Simulation summary

initially clean Si(100)-p(2×2) (asymmetric dimers) with 3.4 Br/nm² added, recoil ejection of Br from the surface, outermost Br atom with 1 Br-Si bond to the surface, 4.746 eV recoil along the outward surface normal, 1.18 nm² cell, 0 K, single trajectory; r²SCAN molecular dynamics; kinetic energy of the Br along the normal (at 16.28 fs) 3.90 eV; kinetic energy of the Br along the normal (at 35.22 fs) 2.67 eV; kinetic energy of the Br along the normal (at 58.12 fs) 1.61 eV; kinetic energy of the Br along the normal (at 85.95 fs) 0.90 eV; kinetic energy of the Br along the normal (at 121.72 fs) 0.57 eV; kinetic energy of the Br along the normal (at 169.41 fs) 0.39 eV